## pristine (-111) facet of m-HfO2, one impact of a neutral 25 eV C atom, perpendicular incidence, aimed 0.1 Å off the highest Hf atom, path 1.69 Å from O (at the top) and 0.10 Å from Hf (0.9 Å below the top), substrate at 0 K
RPBE molecular dynamics results
remark: not checked against measurements; one trajectory, not a mean
kinetic energy of the reflected C: 16.38 eV
share of its energy that the reflected C keeps: 65.5 %